Calculated properties

When Zn2RhBa (space group R3m, no. 160) is calculated with r²SCAN, the distance between the nearest rhodium and zinc atoms is 2.54 Å, the shortest Zn–Zn bond length is 2.60 Å and the distance between the nearest barium and zinc atoms is 3.16 Å.